DFT results

When LiZrIrNi (F-43m) is calculated with PBEsol, the softest optical mode frequency at q = 0 (negative if unstable) is 144.0 cm-1.

When Ca2AuP (R3m) is calculated with PET-OMAD-S (machine-learned potential), the softest optical mode frequency at q = 0 (negative if unstable) is 79.22 cm-1.